First-principles data

- rhombohedral Mo2RhNiAl4 in R-3m: DFT-LDA average volume per atom 13.4 Å³/atom
- Cd2HgZnS4 in P3m1, -1% uniaxial strain along [11-20]: GGA-PBE average volume per atom 24.8 Å³/atom
- rhombohedral In5Sb4Bi in R3m, +1.6% biaxial strain parallel to (0001): PBE+D3(BJ) average volume per atom 36.8 Å³/atom
- rhombohedral ordered In0.25Ga0.75Sb in R3m, at 8 gigapascals: PBE+D3(BJ) average volume per atom 26.8 Å³/atom
- hexagonal Pd8In3Sn in P-6m2, at 4 gigapascals: r²SCAN average volume per atom 16.3 Å³/atom
- monoclinic Cs2BiSbTe4 in C2/m: r²SCAN average volume per atom 40.7 Å³/atom
- W6RhPt in P4/mmm, +2% biaxial strain in the (001) plane: r²SCAN average volume per atom 15.7 Å³/atom
- PbSiP2 in P3m1, at 4 GPa: CHGNet 0.3.0+D3(BJ) (machine-learned potential) (remark: doubtful: it relaxed to a cell whose proportions differ from the given one's by over 8%) average volume per atom 21.7 Å³/atom